crystal; symmetry; case; method; remark; result
(2×1)-reconstructed Si0.5Ge0.5(100) with each dimer atom capped by a single H; -; "surface Ge atom (bonded to H and 2 Ge, and to Ga of the adsorbate; 0.1 Å above the adsorbate-free surface's top heavy atom) beside reacted GaCl3 (inserted into a surface Ge-Si bond), θ = 0.82 nm⁻²"; r²SCAN on r²SCAN+rVV10 geometries; "one random arrangement of the alloy; other products may be lower"; "Bader effective charge of germanium in the ground state 0.21 e; final-state Bader charge of Ge, including the core-hole charge -0.05 e"
diamond-cubic Ge; Fd-3m; S_Ge–F_i pair, +1 charge state, lattice parameters fixed at experimental values; r²SCAN; -; Bader effective charge of an individual Ge atom at a distance of 6.1 Å from the defect center 0.00 e